Computed values

Calculations on C10H10Br4 [P21/c] (at 4 GPa) with HISS yield a computed E_g of 3.9 eV.
With r2SCAN+D3(BJ), we obtain for trigonal magnesium indium tin oxide (MgIn2SnO6) [P-3m1] an enthalpy of formation of -1.9 eV atom⁻¹.
Calculations on orthorhombic Mg4SSe3 [Amm2] with DFT-PBEsol yield a hole effective mass m_h* harmonically averaged over directions of 0.535 m_e.
Calculations on PuPd3C [Pm-3m] with MS-PBEl yield an electronic DOS in a window of about ±0.2 eV centered on the Fermi energy of 2.834 states/eV per atom, a spin polarization around the Fermi energy of 76.61 % and a maximum atom-resolved spin moment of 5.190 Bohr magnetons.
Calculations on orthorhombic indium copper tin sulfide (InCuSnS3) [Ama2] with DFT-r2SCAN yield a cell parameter a of 10.41 Å, a unit-cell parameter b of 12.28 Å, a c lattice constant of 3.926 Å, a theoretical density of 5.208 g/cm3 and an average nearest-neighbor distance ⟨d_NN⟩ of 2.399 Å.
With EAM (force field), we obtain for rhombohedral intermetallic Fe3Ni4 [R3] a bulk elastic modulus of 145 GPa.
With DFT-PBEsol, we obtain for ZrV3Co4Ge4 [Pm] an electronic DOS in a window of about ±0.4 eV centered on the Fermi energy of 0.874 states/eV per atom.
Calculations on rhombohedral manganese iridium oxide (MnIr3O8) [R-3m] (uniaxial [11-20] strain of +2%) with DFT-HSE06 (remark: doubtful: the run may have ended in a false, metastable or unconverged electronic or spin state) yield a computed E_g of 0.0 eV.